Computed values

- YCoAl₂ (#63), (001) facet, 3.5 Å film: HSE06 (remark: doubtful) density of states within about 0.2 eV of the Fermi energy 0.556 states/eV per atom